Calculated properties

In-Ga-Zn oxide (amorphous, 1:2:1 metal atomic ratio), O atom (neighbours Ga at 1.83 Å (which has 4 O), Ga at 1.89 Å (4 O), Zn at 1.92 Å (4 O); 2.41 Å from the defect) at an O vacancy (charge 0; the missing O was bonded to 3 Ga; nearest metals Ga at 1.5 Å, Ga at 1.7 Å, Ga at 2.6 Å, Ga at 3.4 Å and Zn at 3.4 Å) | LAK with a full core hole on r²SCAN geometries (remark: such values missed their lab check; a learned potential made the glass) | chemical shift of the O K absorption edge onset vs. the same atom with the defect absent: 0.07 eV | E_centroid(with defect) − E_centroid(without defect) for the same atom's O K-edge absorption: -0.25 eV
the reaction SiClF3* → SiF3* + Cl* on Si/Ti-terminated C54-TiSi2(131) (axes a < b < c) | r²SCAN+rVV10//rev-vdW-DF2 (remark: not checked against measurements) | reaction energy relative to isolated adsorbed species, without coadsorbate interactions: -1.94 eV
(2×1) Si(001) with H termination everywhere else, band of the Si-Si stretch of SiH3 bonded to Si (one mode per cell) at the reacting site after the step Si2H6(g) → Si2H5* + H* (at the two atoms of one dimer (bare Si and bare Ge)), 2.4 nm² cell | rev-vdW-DF2 (remark: the product may have lower forms) | average length of the bonds undergoing the stretching vibration: 2.347 Å
amorphous oxide of Ga and Zn in the atomic ratio 5:1, O atom (bonded to 2 Ga and 1 Zn; 2.77 Å from the defect) at an O vacancy holding two H (charge +2; as one H on metal and a hydroxyl; the missing O was bonded to 2 Ga and 2 Zn; nearest metals Ga at 1.8 Å, Zn at 2.2 Å, Ga at 2.3 Å, Zn at 2.5 Å and Ga at 3.2 Å) | r2SCAN meta-GGA (remark: such values missed their lab check; a learned potential made the glass) | C_Q (e²qQ/h) of ¹⁷O: 5.60 MHz | electric field gradient asymmetry parameter: 0.58